DFT results

- AlInSrTe4, (100)-oriented slab, ~12 Å thick, indexed on the ordered crystal's axes, outermost Te replaced by Se: r²SCAN ionization energy 5.86 eV
- Sc5Y2N7 [C2/m], (100)-oriented surface, 10.2 Å thin film: HSE06 ionization energy 3.32 eV
- MgPbSnSe3 [P3m1], (11-20) surface, 4.1 Å film: revTPSS ionization energy 5.09 eV
- SrIn2I4 [C2/m], (100) surface, 12.2 Å film: r²SCAN ionization energy 5.85 eV
- BiAg2SbSe4 [Imma], (110)-oriented surface, 5.7 Å thin film: SG4 ionization energy 4.48 eV
- dibarium germanate (Ba2GeO4) [I4/mmm], (001)-oriented surface, 12.9 Å thin film: HSEsol ionization energy 3.90 eV
- GeS, sheet: rMS-RPBEl (remark: doubtful) ionization energy 6.49 eV
- chromium sesquioxide (Cr2O3), (010)-oriented slab, ca. 8 Å thick: PBEsol (remark: not the ground state) ionization energy 4.01 eV